Within r2SCAN+rVV10, the ligand transfer F* + HCl → Cl* + HF, which hands Cl to a top Y atom (originally bonded to 3 O and 3 F) on Y2O3(111) (bixbyite, Ia-3, fluorinated surface, 3.1 F/nm²) (1.94 nm² cell) (remark: the ligand ends on another atom) is found to have a d(Cl-Y) in the product for the intended bond of 5.90 Å.